Simulation summary

According to rev-vdW-DF2, SiMe3(OEt) adsorbed on bare Mo(110) (coverage 0.89 × 10¹⁴ cm⁻², molecular state) (remark: the same calculation in r2SCAN+rVV10 missed its lab check) has an adsorption energy (negative if bound) of -0.93 eV.
At the HSE06-D3//r²SCAN+rVV10 level, NH₃ adsorbed on the hydroxylated monoclinic HfO₂ (1̄11) surface (2.3 terminal OH/nm² and 2.3 bridging OH/nm²) (coverage 0.76 × 10¹⁴ cm⁻², molecular state) (remark: not checked against measurements) shows an adsorption energy (negative if bound) of -1.44 eV.
At the rev-vdW-DF2//r²SCAN+rVV10 level, pyrrole adsorbed on amorphous SiO2 with 4.1 OH per nm² (coverage 0.69 × 10¹⁴ cm⁻², molecular state) (remark: the same calculation in r2SCAN+rVV10 missed its lab check; one small patch, and a learned potential made the glass; the surface is metastable, as it has a lower form) shows an adsorption energy (negative if bound) of -0.73 eV.
At the HSE06-D3//r²SCAN+rVV10 level, MeCN adsorbed on hydroxylated α-Al2O3(0001), with 15.3 bridging OH per nm² (coverage 0.73 × 10¹⁴ cm⁻², molecular state) (remark: not checked against measurements) shows an adsorption energy (negative if bound) of -0.54 eV.
According to rev-vdW-DF2//r²SCAN+rVV10, SF6 adsorbed on Si(100)-(2×1), with one NH2 and one H on each dimer, and every NH2 on the same side of the row (coverage 0.85 per nm², intact) (remark: not checked against measurements; at best metastable, as a reacted form is lower in r2SCAN+rVV10) has an adsorption energy (negative if bound) of -0.17 eV.
According to rev-vdW-DF2, Ru(C6H6)(chd) adsorbed on Ru(0001) precovered with 1.3 C6H6 per nm² (1.59 nm² cell, chd: 1,3-cyclohexadiene) (remark: this method missed its lab check on clean surfaces) has an adsorption energy E_ads (negative = bound) of -1.24 eV and a weakening of adsorption relative to the clean surface (positive if weaker) of 0.52 eV.